Compound; Space group; Case; Functional; Result
NiSi2; Fm-3m; (111) surface, 18.7 Å film; PET-MAD-S 1.6 (machine-learned potential); E_surf 1.27 J/m^2
ordered Mg0.4Hg0.2Zn0.4Te; R3m; -; DFT-PBE; "C13 23.38 GPa; C33 66.41 GPa; C44 12.51 GPa"